Calculated properties

| formula | system | theory | remark | net Ru GPC at 300 °C [atoms/nm²] | net Ru GPC at 400 °C [atoms/nm²] |
|---|---|---|---|---|---|
| thermal ALD of Ru on Ru(10-15) from Ru(tmm)(CO)3, then HCOOH | doses: 10 Pa for 2 s then 100 Pa for 10 s, with 5 s purges, tmm: trimethylenemethane | a mean-field microkinetic model on rev-vdW-DF2 (worse than guessing on published processes) | this model missed its lab check; every site acts as a step edge in the model; the precursor already loosens a ligand as it lands; the model has no sink for the precursor's carbon, so any that stays limits growth; no growth of Ru, with solid C favoured; that may be false, as this functional puts deposition too far uphill; a gap in growth may be false, as a full layer can jam in the model | 0.00 | 0.13 |